Calculated properties

[PBEsol+D3(BJ)] trigonal ordered Mg0.5Zn0.5S0.5Se0.5(11-20) surface (P3m1), t_film = 4.1 Å: computed min. direct gap = 3.205 eV